| Formula | Space group | Method | Remark | Mean electronic relative permittivity | Long-wavelength refractive index (mean over directions) |
|---|---|---|---|---|---|
| hafnium palladium oxide (HfPd2O6) | P-31m | DFT (PBEsol) | doubtful | 10.04 | 3.168 |